DFT results

1. BeSiS3 in No. 36: HSE06+D3 calculated band gap 2.61 eV
2. V2SiO4 in No. 227, temperature: 600: Boltzmann equation in r²SCAN+U mean phonon Γ/ω at 600 K (r2SCAN+U BTE) 1.88 %, coherence fraction κC/κL at 600 K (r2SCAN+U, BTE) 4.82 %